First-principles data

* Sr₂AlIrS₅ in #29: DFT-r2SCAN magnetic moment per atom 0.00 μB per atom
* Cs2MnI2Cl4 in I4/mmm: DFT-HSE06 magnetic moment per atom 0.33 μB per atom
* MgO in #136: DFT-r2SCAN magnetic moment per atom 0.00 μB per atom
* ErFe₃N₄ in #36: DFT-r2SCAN (remark: 4f moments left out) magnetic moment per atom 0.00 μB per atom
* WCoB in #62: DFT-r2SCAN magnetic moment per atom 0.00 μB per atom
* PbGeF₆ in #148: DFT-r2SCAN magnetic moment per atom 0.00 μB per atom
* α-quartz SiO₂: r²SCAN+U magnetic moment per atom 0.00 μB per atom
* Ti₃Nb₂Mn₆Al in #164: DFT-PBEsol magnetic moment per atom 0.00 μB per atom
* Cu₅GaO₄ in #1: DFT-r2SCAN magnetic moment per atom 0.00 μB per atom
* TlRuO₄ in #14: r²SCAN+U magnetic moment per atom 0.00 μB per atom
* CrS2 in I-42d: r²SCAN+rVV10 magnetic moment per atom 0.67 μB per atom
* Fe₄S₃ in #2: r²SCAN+rVV10 magnetic moment per atom 0.00 μB per atom